Formula	Space group	Theory	Shear modulus [GPa]	Young's modulus [GPa]
tetragonal Ni<sub>4</sub>Cu<sub>4</sub>GaAl<sub>7</sub>	P4/mmm	r2SCAN	66	174